Relaxed structures from a DFT study of a C vacancy near the interface of SiO2 on 4H-SiC(1-100)

They can include metastable forms and reference structures, such as a clean host or a free molecule. Learned potentials proposed many of the starting structures, and made any amorphous part.

A periodic cell (C79H4O69Si112, charge +2), relaxed in r2SCAN:
264
Lattice="12.3112 0 0 0 10.0772 0 -0.1149 0.7693 25.09" pbc="T T T"
Si 7.508 5.219 0.093
Si 10.852 5.241 0.204
Si 4.51 5.256 0.166
C 10.58 7.087 0.177
C 1.471 7.166 0.209
C 4.63 7.168 0.17
H 3.027 10.017 0.156
Si 1.488 5.274 0.264
C 9.163 4.426 0.5
O 7.62 6.997 0.511
Si 9.154 2.635 1.138
Si 12.272 2.64 1.106
Si 6.094 2.671 1.116
Si 3.017 2.766 1.092
C 12.274 4.543 1.123
C 6.071 4.584 1.054
Si 3.027 7.755 1.13
Si 12.2 7.763 1.063
C 3.024 4.663 1.172
Si 9.175 7.723 1.153
Si 6.074 7.755 1.182
C 3.025 9.621 1.181
C 6.166 9.613 1.165
C 9.139 9.583 1.179
C 12.208 9.634 1.159
Si 1.474 0.187 2.022
Si 4.565 0.191 2.022
C 1.501 2.086 1.993
C 4.548 2.092 1.979
C 10.704 2.082 2.022
Si 7.645 0.18 2.098
Si 10.7 0.165 2.069
C 7.63 2.091 2.053
Si 3.023 5.244 2.934
Si 6.073 5.216 2.883
Si 12.27 5.217 2.903
C 3.026 7.134 2.91
C 6.097 7.111 2.914
C 9.168 7.112 2.922
C 12.236 7.111 2.861
Si 9.178 5.312 3.202
Si 1.487 2.707 3.79
Si 4.551 2.703 3.788
Si 7.641 2.682 3.826
Si 10.714 2.677 3.81
C 1.479 4.6 3.811
C 4.564 4.594 3.797
C 7.627 4.582 3.777
C 10.722 4.579 3.79
Si 1.475 7.75 3.793
Si 4.547 7.756 3.821
Si 7.614 7.755 3.841
Si 10.748 7.752 3.82
C 1.472 9.636 3.799
C 4.568 9.642 3.801
C 7.646 9.629 3.848
C 10.71 9.628 3.831
Si 3.016 0.187 4.697
Si 6.094 0.189 4.717
Si 9.185 0.181 4.741
Si 12.261 0.187 4.715
C 3.017 2.084 4.677
C 6.096 2.083 4.678
C 9.183 2.079 4.707
C 12.255 2.084 4.683
Si 1.484 5.231 5.601
Si 4.559 5.228 5.586
Si 7.635 5.236 5.629
Si 10.729 5.235 5.629
C 1.478 7.125 5.578
C 4.566 7.124 5.584
C 7.647 7.121 5.593
C 10.723 7.12 5.585
Si 3.017 2.708 6.465
Si 6.103 2.701 6.462
Si 9.191 2.703 6.499
Si 12.254 2.704 6.478
C 3.025 4.599 6.481
C 6.096 4.592 6.456
C 9.188 4.598 6.477
C 12.253 4.595 6.484
Si 3.024 7.747 6.488
Si 6.103 7.752 6.49
Si 9.19 7.753 6.502
Si 12.261 7.75 6.5
C 3.02 9.635 6.469
C 6.109 9.636 6.478
C 9.193 9.636 6.5
C 12.257 9.636 6.484
C 1.473 2.084 7.346
C 4.564 2.083 7.317
C 7.644 2.084 7.348
C 10.731 2.092 7.39
Si 1.483 10.267 7.377
Si 4.563 10.264 7.36
Si 7.65 10.267 7.382
Si 10.733 10.27 7.404
Si 6.103 5.231 8.246
C 6.126 7.122 8.247
Si 3.031 5.229 8.284
Si 9.192 5.235 8.281
Si 12.245 5.233 8.289
C 3.037 7.123 8.266
C 9.193 7.127 8.268
C 12.252 7.125 8.278
Si 1.467 2.703 9.131
Si 4.573 2.71 9.084
Si 7.646 2.712 9.131
C 1.47 4.593 9.145
C 7.638 4.601 9.096
C 1.481 9.636 9.15
C 4.578 9.623 9.118
C 7.663 9.639 9.146
Si 10.736 2.718 9.196
C 4.588 4.6 9.16
C 10.713 4.61 9.208
Si 1.492 7.75 9.16
Si 4.602 7.739 9.154
Si 7.657 7.755 9.169
Si 10.713 7.755 9.196
C 10.739 9.643 9.175
C 3.032 2.055 9.909
C 6.092 2.078 9.956
C 9.181 2.085 10.021
Si 3.042 10.235 10.011
Si 6.11 10.27 10.005
C -0.032 2.103 10.111
Si -0.04 10.276 10.093
Si 9.201 10.279 10.059
Si 1.467 5.242 10.926
Si 7.633 5.244 10.856
C 1.5 7.133 10.932
C 4.654 7.123 10.937
Si 4.634 5.231 10.991
Si 10.708 5.265 11.028
C 7.667 7.141 10.951
C 10.696 7.158 11
Si 3.023 2.709 11.615
Si 6.054 2.689 11.718
C 3.019 4.597 11.742
Si 9.199 2.692 11.802
C 9.112 4.567 11.771
Si 3.094 7.707 11.779
Si -0.044 7.769 11.823
C 3.061 9.578 11.786
C 6.125 9.684 11.769
C 9.208 9.701 11.845
Si -0.026 2.761 11.942
C 6.194 4.562 11.862
C 12.252 4.655 11.934
Si 6.165 7.812 11.864
Si 9.161 7.825 11.902
C -0.031 9.633 11.883
C 4.504 2.098 12.581
C 7.591 2.13 12.629
C 1.605 2.058 12.657
C 10.722 2.091 12.725
Si 1.56 10.231 12.688
Si 4.576 10.287 12.655
Si 7.636 10.344 12.682
Si 10.752 10.294 12.804
O 8.694 4.964 13.137
O 3.263 6.936 13.23
O 12.22 7.104 13.321
Si 7.155 4.464 13.535
Si 2.979 5.343 13.457
O 6.387 7.528 13.499
O 8.964 7.586 13.538
Si 0.066 5.507 13.633
H 10.649 2.486 13.749
O 7.302 2.849 13.882
O 2.128 2.525 13.955
Si 3.775 2.784 14.125
H 4.605 9.828 14.058
O 1.554 5.249 14.2
O 1.733 9.717 14.207
O 7.603 9.759 14.202
O 4.013 4.415 14.31
Si 7.66 8.134 14.387
O 10.825 9.804 14.365
O 11.373 5.069 14.818
O 6.69 5.144 14.888
O 4.264 2.093 15.473
O 2.847 7.773 15.74
Si 1.797 9.016 15.658
Si 11.239 9.413 15.891
O 7.693 7.924 16.001
O 0.281 8.516 15.958
Si 11.337 4.701 16.397
Si 6.148 5.195 16.409
O 10.997 3.125 16.547
O 5.14 6.465 16.451
O 11.587 0.65 16.742
O 10.04 8.679 16.658
O 2.31 10.142 16.718
Si 4.045 7.572 16.825
Si 4.222 2.866 16.898
O 5.494 3.832 16.979
O 2.945 3.853 16.994
O 0.467 4.959 17.131
O 10.145 5.5 17.12
O 4.662 9.079 17.104
O 7.451 5.297 17.316
Si 8.593 8.403 17.314
Si 11.707 2.03 17.501
Si 3.602 10.197 17.707
O 0.926 2.465 17.788
Si 1.564 3.955 17.803
O 4.183 1.617 17.935
Si 8.829 5.574 18.056
O 8.034 9.719 18.143
O 3.33 7.132 18.219
O 8.713 7.178 18.402
O 11.021 1.984 18.968
O 8.942 4.429 19.228
O 3.163 9.632 19.169
O 1.937 4.392 19.318
Si 3.39 8.068 19.535
Si 8.121 10.259 19.7
O 8.019 1.848 19.94
O 4.851 7.899 20.176
O 9.551 9.673 20.208
O 11.894 8.213 20.282
Si 8.674 3.335 20.419
Si 11.365 2.157 20.544
O 2.228 7.584 20.519
O 6.979 9.458 20.574
Si 1.307 4.345 20.797
O 0.319 3.08 20.909
O 0.468 5.73 21.006
Si 0.739 7.323 21.024
Si 10.917 9.334 20.973
O 6.978 6.747 21.089
Si 6.148 8.148 21.069
O 11.666 0.683 21.163
O 10.048 2.879 21.16
O 7.93 4.304 21.567
O 2.515 4.137 21.901
Si 7.747 5.818 22.157
O 10.565 8.686 22.426
O 9.029 6.706 22.62
O 0.703 7.833 22.567
O 5.617 8.298 22.607
O 2.991 8.921 23.109
Si 10.308 7.405 23.33
Si 2.78 4.476 23.45
O 6.998 5.752 23.636
Si 1.458 8.769 23.617
Si 4.521 8.894 23.611
O 11.142 6.019 23.687
O 0.788 10.27 23.678
O 4.947 10.475 23.742
O 4.118 5.399 23.753
O 10.488 0.768 23.893
O 1.5 5.381 23.88
O 7.631 10.753 23.852
Si 11.983 1.016 24.526
Si 6.175 1.055 24.543
O 2.885 3.233 24.541
Si 9.05 1.059 24.572
H 9.122 4.76 24.566
O 12.18 2.642 24.716
O 6.028 2.674 24.737
O 9.007 2.666 24.771

A periodic cell (C79H4O69Si112, charge +2), relaxed in r2SCAN:
264
Lattice="12.3112 0 0 0 10.0772 0 -0.1149 0.7693 25.09" pbc="T T T"
Si 10.812 4.946 0.211
Si 4.518 5.257 0.181
Si 7.65 5.262 0.219
C 1.507 7.109 0.228
C 4.577 7.167 0.184
H 2.997 10 0.168
Si 1.502 5.216 0.312
O 7.444 7.063 0.601
C 6.094 4.597 1.003
Si 12.288 2.59 1.132
Si 3.009 2.744 1.105
Si 6.075 2.687 1.116
C 9.169 4.614 1.092
Si 12.254 7.685 1.064
Si 9.137 2.708 1.188
C 0.007 4.473 1.151
C 3.038 4.636 1.184
Si 3.024 7.737 1.154
Si 5.977 7.771 1.23
Si 8.919 7.846 1.179
C 2.993 9.601 1.191
C 6.11 9.627 1.182
C 12.162 9.568 1.151
C 9.076 9.671 1.187
Si 1.444 0.149 2.038
Si 4.529 0.197 2.044
C 1.504 2.039 2.011
C 4.532 2.094 1.991
C 10.699 2.064 2.019
Si 7.587 0.228 2.125
Si 10.662 0.157 2.08
C 7.597 2.116 2.061
Si 6.074 5.213 2.898
Si 9.167 5.225 2.902
Si 12.25 5.173 2.922
C 3.004 7.118 2.923
C 6.047 7.114 2.947
C 9.15 7.128 2.864
C 12.214 7.073 2.852
Si 3.013 5.227 2.953
Si 1.475 2.687 3.807
Si 4.533 2.699 3.804
Si 7.616 2.717 3.837
Si 10.701 2.692 3.813
C 1.474 4.579 3.822
C 4.553 4.586 3.801
C 7.624 4.608 3.784
C 10.695 4.585 3.791
Si 1.448 7.728 3.802
Si 7.604 7.75 3.836
Si 10.701 7.734 3.793
C 1.444 9.613 3.809
C 4.538 9.638 3.817
C 10.687 9.617 3.831
Si 4.52 7.75 3.851
C 7.614 9.633 3.854
Si 2.99 0.177 4.71
Si 6.071 0.191 4.731
Si 9.162 0.183 4.741
Si 12.232 0.176 4.72
C 3.001 2.071 4.692
C 6.076 2.083 4.688
C 9.164 2.08 4.702
C 12.238 2.073 4.689
Si 1.466 5.215 5.611
Si 4.551 5.221 5.596
Si 7.63 5.228 5.591
Si 10.704 5.22 5.588
C 1.458 7.11 5.583
C 4.543 7.117 5.604
C 7.635 7.12 5.587
C 10.701 7.113 5.566
Si 3.001 2.7 6.477
Si 6.088 2.704 6.47
Si 9.176 2.705 6.495
Si 12.236 2.703 6.482
C 3.013 4.59 6.488
C 6.089 4.593 6.46
C 9.173 4.595 6.472
C 12.231 4.591 6.485
Si 3.003 7.737 6.498
Si 6.092 7.746 6.491
Si 9.176 7.745 6.493
Si 12.234 7.738 6.493
C 2.999 9.626 6.481
C 6.089 9.632 6.487
C 9.176 9.632 6.5
C 12.237 9.626 6.488
C 4.549 2.077 7.326
C 7.631 2.081 7.35
C 1.455 2.077 7.354
C 10.715 2.087 7.394
Si 1.462 10.26 7.384
Si 4.545 10.258 7.368
Si 7.635 10.264 7.382
Si 10.715 10.266 7.405
Si 6.093 5.226 8.242
Si 3.019 5.222 8.288
Si 9.181 5.23 8.268
Si 12.23 5.225 8.282
C 3.022 7.116 8.274
C 6.115 7.118 8.25
C 9.182 7.123 8.265
C 12.237 7.119 8.276
Si 1.453 2.699 9.136
Si 4.56 2.706 9.09
Si 7.635 2.71 9.129
C 1.457 4.588 9.148
C 7.628 4.598 9.096
C 4.561 9.617 9.129
C 7.651 9.636 9.149
Si 10.723 2.715 9.197
C 4.577 4.596 9.166
C 10.7 4.607 9.209
Si 1.477 7.744 9.16
Si 4.589 7.734 9.156
Si 7.648 7.751 9.166
Si 10.701 7.751 9.194
C 1.467 9.63 9.159
C 10.729 9.64 9.181
C 3.018 2.049 9.918
C 6.081 2.074 9.959
C 9.168 2.082 10.025
Si 3.026 10.229 10.023
Si 6.099 10.266 10.005
C -0.044 2.101 10.121
Si 9.189 10.276 10.058
Si 12.263 10.275 10.102
Si 1.46 5.238 10.923
Si 7.625 5.24 10.851
C 1.493 7.129 10.933
C 4.643 7.118 10.942
Si 4.624 5.225 10.989
Si 10.699 5.263 11.025
C 7.659 7.138 10.952
C 10.689 7.156 11.003
Si 3.01 2.701 11.622
Si 6.046 2.686 11.716
C 3.01 4.591 11.747
Si 9.19 2.692 11.801
C 9.104 4.567 11.772
Si 3.085 7.701 11.787
Si -0.049 7.772 11.818
C 3.049 9.571 11.806
C 6.118 9.681 11.77
C 9.199 9.699 11.847
C 6.186 4.559 11.862
C 12.246 4.654 11.934
Si 6.156 7.809 11.861
Si 9.153 7.822 11.9
C -0.033 9.633 11.901
Si -0.034 2.757 11.952
C 4.498 2.093 12.582
C 7.582 2.131 12.631
C 1.598 2.048 12.681
C 10.711 2.09 12.731
Si 1.557 10.219 12.729
Si 4.572 10.281 12.659
Si 7.627 10.345 12.678
Si 10.742 10.293 12.802
O 8.685 4.963 13.14
O 3.252 6.934 13.245
O 12.239 7.119 13.319
Si 7.145 4.464 13.528
Si 2.978 5.336 13.459
O 6.376 7.529 13.5
O 8.956 7.586 13.54
Si 0.075 5.521 13.616
H 10.633 2.485 13.755
O 7.291 2.851 13.886
O 2.131 2.524 13.976
Si 3.779 2.779 14.124
H 4.609 9.827 14.064
O 1.551 5.239 14.203
O 7.595 9.763 14.202
O 4.014 4.41 14.313
O 1.752 9.711 14.266
Si 7.65 8.139 14.377
O 10.816 9.798 14.366
O 11.372 5.129 14.807
O 6.676 5.152 14.88
O 4.287 2.077 15.466
Si 1.792 8.997 15.719
O 2.816 7.727 15.839
Si 11.23 9.442 15.892
O 7.685 7.936 15.995
O 0.26 8.524 16
Si 11.374 4.764 16.377
Si 6.169 5.179 16.409
O 11.034 3.186 16.496
O 5.131 6.424 16.508
O 11.621 0.7 16.698
O 10.012 8.777 16.697
O 2.316 10.079 16.834
Si 4.267 2.849 16.886
Si 4.05 7.54 16.888
O 5.551 3.799 16.986
O 3.005 3.864 16.963
O 0.516 5 17.111
O 10.204 5.577 17.122
O 4.687 9.046 17.118
O 7.496 5.303 17.284
Si 8.555 8.454 17.306
Si 11.746 2.088 17.435
O 0.969 2.501 17.741
Si 1.619 3.985 17.753
Si 3.658 10.17 17.755
O 4.212 1.607 17.933
Si 8.864 5.624 18.024
O 7.932 9.755 18.126
O 3.396 7.135 18.339
O 8.701 7.221 18.389
O 11.052 2.088 18.898
O 9.009 4.475 19.186
O 2.027 4.42 19.267
O 3.365 9.626 19.272
Si 3.553 8.061 19.653
Si 8.117 10.345 19.656
O 8.049 1.933 19.922
O 9.618 9.801 19.996
O 11.944 8.282 20.236
O 5.032 7.79 20.265
Si 8.758 3.401 20.391
Si 11.434 2.232 20.46
O 7.036 9.554 20.625
Si 1.392 4.376 20.737
O 2.298 7.688 20.65
O 0.388 3.136 20.849
Si 10.937 9.467 20.821
O 0.525 5.769 20.896
Si 0.766 7.35 20.929
O 11.775 0.749 21.026
O 10.126 2.91 21.12
Si 6.317 8.191 21.178
O 7.444 7.013 21.332
O 8.13 4.426 21.553
O 2.546 4.203 21.887
Si 8.279 5.918 22.197
O 10.447 8.918 22.269
O 9.874 6.434 22.401
O 0.394 7.704 22.602
O 5.621 8.306 22.655
Si 10.87 7.582 23.015
O 2.904 8.803 23.082
Si 2.778 4.503 23.456
Si 4.464 8.864 23.625
O 0.669 10.153 23.642
O 7.639 5.911 23.711
Si 1.396 8.693 23.668
O 4.11 5.431 23.75
O 4.861 10.455 23.754
O 7.572 0.763 23.867
O 10.421 0.841 23.919
O 1.471 5.402 23.872
H 10.695 4.895 24.075
Si 11.931 0.982 24.542
O 2.866 3.254 24.534
Si 6.095 1.062 24.557
Si 8.982 1.183 24.592
O -0.084 2.586 24.733
O 5.943 2.679 24.739
O 8.96 2.809 24.781
C 10.895 7.583 24.89
O 9.523 8.058 24.918

A periodic cell (C79H4O69Si112, charge +2), relaxed in r2SCAN:
264
Lattice="12.3112 0 0 0 10.0772 0 -0.1149 0.7693 25.09" pbc="T T T"
Si 7.507 5.212 0.21
Si 4.438 5.298 0.182
C 4.534 7.205 0.184
H 2.968 10.041 0.16
Si 1.404 5.323 0.297
C 1.318 7.206 0.265
Si 8.975 7.947 0.443
O 7.458 7.023 0.543
Si 10.614 5.414 0.617
C 5.998 4.611 1.042
C 9.058 9.711 1.033
Si 6.025 2.707 1.119
Si 12.2 2.676 1.12
Si 2.956 2.806 1.108
C 9.052 4.59 1.06
C 12.186 4.601 1.114
C 6.104 9.647 1.13
Si 9.106 2.726 1.161
C 2.954 4.703 1.184
Si 2.949 7.789 1.159
Si 5.982 7.785 1.196
C 2.963 9.656 1.189
C 12.151 9.677 1.183
C 10.295 7.107 1.301
Si 12.146 7.828 1.351
Si 1.43 0.233 2.044
Si 4.518 0.222 2.02
Si 7.594 0.225 2.044
C 1.443 2.132 2.006
C 4.489 2.122 1.987
C 7.574 2.119 2.025
C 10.645 2.102 2.025
Si 10.621 0.186 2.055
C 9.421 7.054 2.8
Si 6.066 5.235 2.897
Si 9.17 5.202 2.945
C 6.105 7.134 2.91
C 3.038 7.159 2.932
Si 12.267 5.236 2.983
Si 3.01 5.271 2.955
C 0.029 7.128 3.047
Si 7.713 7.771 3.707
Si 1.473 2.722 3.814
Si 4.535 2.723 3.797
Si 7.621 2.714 3.813
Si 10.704 2.7 3.822
C 1.484 4.608 3.838
C 4.552 4.614 3.801
C 7.62 4.608 3.779
C 10.713 4.582 3.808
Si 4.57 7.777 3.832
C 7.66 9.647 3.786
C 10.696 9.633 3.821
C 1.474 9.664 3.817
C 4.564 9.662 3.795
Si 10.788 7.746 3.893
Si 1.536 7.777 3.885
Si 3.02 0.211 4.708
Si 6.106 0.199 4.692
Si 9.179 0.197 4.726
Si 12.25 0.201 4.719
C 3.01 2.101 4.688
C 6.087 2.094 4.669
C 9.166 2.093 4.699
C 12.244 2.092 4.693
C 7.707 7.136 5.503
Si 1.491 5.244 5.633
Si 4.569 5.242 5.593
Si 7.654 5.242 5.579
Si 10.724 5.233 5.612
C 1.518 7.138 5.642
C 4.583 7.138 5.588
C 10.746 7.124 5.633
C 6.113 4.61 6.448
Si 6.145 7.761 6.445
Si 3.022 2.719 6.476
Si 6.11 2.718 6.456
Si 9.188 2.716 6.493
Si 12.253 2.717 6.486
C 3.037 4.608 6.493
C 9.188 4.605 6.473
C 12.254 4.607 6.495
Si 3.055 7.759 6.519
Si 9.205 7.759 6.493
Si 12.28 7.757 6.531
C 3.033 9.647 6.477
C 6.126 9.645 6.456
C 9.196 9.645 6.488
C 12.26 9.643 6.488
C 4.575 2.092 7.316
C 7.646 2.092 7.346
C 1.476 2.093 7.351
C 10.729 2.1 7.389
Si 1.489 10.276 7.38
Si 4.581 10.273 7.353
Si 7.659 10.276 7.373
Si 10.733 10.279 7.401
Si 6.117 5.237 8.233
C 6.153 7.13 8.217
Si 3.044 5.235 8.294
Si 9.197 5.24 8.27
Si 12.251 5.237 8.294
C 3.059 7.129 8.286
C 9.2 7.133 8.262
C 12.268 7.13 8.3
Si 1.474 2.709 9.134
Si 4.584 2.716 9.083
Si 7.652 2.718 9.128
C 7.646 4.605 9.094
Si 4.627 7.744 9.144
C 4.593 9.627 9.114
C 7.672 9.644 9.14
Si 10.739 2.724 9.194
C 1.479 4.599 9.151
C 4.603 4.605 9.161
C 10.717 4.615 9.209
Si 1.508 7.754 9.172
Si 7.671 7.76 9.158
Si 10.721 7.759 9.195
C 1.49 9.641 9.154
C 10.745 9.648 9.175
C 3.042 2.058 9.908
C 6.1 2.08 9.957
C 9.185 2.088 10.022
Si 3.054 10.237 10.009
Si 6.122 10.274 10.001
C -0.027 2.108 10.111
Si -0.034 10.281 10.095
Si 9.207 10.283 10.057
Si 1.477 5.244 10.929
Si 7.641 5.244 10.851
C 1.513 7.135 10.942
C 4.668 7.122 10.928
C 7.676 7.142 10.94
Si 4.645 5.229 10.987
Si 10.712 5.267 11.027
C 10.704 7.16 10.998
Si 3.03 2.707 11.614
Si 6.061 2.685 11.717
C 3.03 4.596 11.745
Si 9.203 2.692 11.802
C 9.116 4.568 11.775
Si 3.11 7.705 11.779
Si -0.037 7.772 11.822
Si 6.173 7.809 11.847
C 3.071 9.576 11.788
C 6.135 9.682 11.766
C 9.215 9.701 11.847
Si -0.022 2.762 11.94
C 6.202 4.559 11.86
C -0.052 4.657 11.934
Si 9.17 7.825 11.891
C -0.025 9.635 11.891
C 4.51 2.095 12.583
C 7.597 2.123 12.634
C 1.609 2.054 12.656
C 10.727 2.094 12.726
Si 1.569 10.226 12.695
Si 4.587 10.283 12.654
Si 7.642 10.336 12.686
Si 10.757 10.298 12.81
O 8.695 4.955 13.144
O 3.286 6.932 13.232
O 12.226 7.112 13.321
Si 7.155 4.457 13.528
Si 2.99 5.34 13.459
O 6.386 7.505 13.478
O 8.971 7.572 13.525
Si 0.074 5.515 13.627
H 10.654 2.49 13.749
O 7.303 2.844 13.886
O 2.126 2.527 13.954
Si 3.772 2.775 14.124
H 4.619 9.823 14.056
O 1.56 5.256 14.199
O 1.743 9.707 14.221
O 7.605 9.73 14.203
O 4.01 4.404 14.324
Si 7.656 8.102 14.362
O 10.823 9.83 14.385
O 11.372 5.093 14.812
O 6.669 5.131 14.878
O 4.238 2.059 15.471
Si 1.78 8.988 15.666
O 2.812 7.729 15.762
Si 11.208 9.386 15.902
O 7.666 7.838 15.967
O 0.258 8.502 15.954
O 11.051 3.06 16.429
Si 11.342 4.654 16.367
Si 6.124 5.152 16.395
O 5.108 6.414 16.463
O 10.001 8.618 16.628
O 11.523 0.576 16.844
Si 4.018 7.525 16.836
O 2.289 10.092 16.756
Si 4.211 2.821 16.899
O 2.944 3.819 17.019
O 5.487 3.782 16.968
O 0.457 4.91 17.131
O 10.132 5.381 17.137
O 4.643 9.03 17.104
O 7.431 5.241 17.3
Si 8.557 8.312 17.276
Si 11.699 2.013 17.475
Si 3.596 10.15 17.722
O 0.926 2.412 17.779
Si 1.552 3.91 17.806
O 4.178 1.572 17.936
Si 8.806 5.492 18.048
O 7.922 9.602 18.09
O 3.321 7.093 18.248
O 8.709 7.101 18.382
O 10.983 2.131 18.928
O 8.87 4.358 19.239
O 3.206 9.585 19.203
O 1.902 4.352 19.326
Si 3.462 8.023 19.562
Si 8.14 10.151 19.621
O 7.985 1.727 19.865
O 9.673 9.664 19.907
O 4.968 7.852 20.11
O 12.116 8.29 20.119
Si 8.595 3.208 20.372
Si 11.324 2.202 20.509
O 2.368 7.542 20.635
O 7.142 9.315 20.64
Si 11.027 9.353 20.706
Si 1.265 4.376 20.799
O 11.702 0.705 21.028
O 0.223 3.159 20.951
O 0.465 5.787 20.979
Si 0.822 7.363 21.014
Si 6.182 8.08 21.12
O 9.959 2.794 21.158
O 6.987 6.669 21.252
O 7.753 4.091 21.52
O 2.449 4.178 21.924
Si 7.794 5.591 22.13
O 10.55 8.614 22.077
O 9.329 6.214 22.209
O 0.645 7.853 22.558
O 5.522 8.294 22.598
Si 9.854 7.524 22.944
O 2.895 8.952 23.171
Si 2.7 4.534 23.47
Si 4.443 8.916 23.618
O 7.332 5.696 23.713
Si 1.352 8.79 23.653
O 0.683 10.288 23.667
O 4.898 10.494 23.704
O 7.565 0.909 23.784
O 10.424 0.879 23.847
O 4.044 5.456 23.758
O 1.406 5.444 23.895
O 8.922 8.376 23.927
H 10.749 6.728 24.092
Si 6.093 1.127 24.513
Si 11.917 1.053 24.538
Si 8.988 1.314 24.487
O 2.807 3.29 24.552
O 5.905 2.736 24.728
O 12.143 2.672 24.733
O 9.004 2.925 24.712
